Q: What does GGA-PBE give for Ta_Nb in niobium arsenide (space group P-6m2) (on 1 of 18 sublattice sites)?
A: The lattice constant a is 3.421 Å, the lattice constant c is 3.491 Å, the mean distance from the doped site to its 6 nearest neighbours is 2.636 Å and the change in volume per atom is -0.024 %.

Q: What does GGA-PBE give for O_i⁰ in silicon (periodic cell with 54 atoms)?
A: The largest shift of a host atom is 0.387 Å.

Task: estimate the optB86b-vdW result for F_i⁰ in germanium (space group R-3m) (+2% biaxial strain in the (111) plane, 32-atom supercell).
Answer: calculated gap between filled and empty levels 0.000 eV

Task: estimate the HSE06@PBE result for ordered Al0.75In0.25N (space group Pmmm).
Answer: calculated band gap 3.91 eV